First-principles data

Compound & System & Theory & Remark & Result \\
\hline
2,2,6,6-tetramethyl-3,5-heptanedione (enol) adsorbed on bare β-Mo2N(001) & non-dissociative adsorption, θ = 0.69 nm⁻² & r2SCAN+rVV10 & the surface is metastable, as it has a lower form & shortest bond from adsorbate C to surface Mo 2.28 Å; shortest bond from adsorbate O to surface Mo 2.04 Å; largest change in C-O bond length on adsorption 0.170 Å; largest change in C-C bond length on adsorption 0.079 Å; largest change in O-H bond length on adsorption -0.025 Å \\
CH$_{2}$CH$_{2}$OH/Mo(110) & - & rev-vdW-DF2 & - & shortest bond from adsorbate C to surface Mo 2.33 Å; shortest bond from adsorbate H to surface Mo 2.13 Å; shortest bond from adsorbate O to surface Mo 2.32 Å; longest C-H bond length within the adsorbate 1.13 Å; C-C bond length within the adsorbate 1.50 Å; C-O bond length within the adsorbate 1.51 Å \\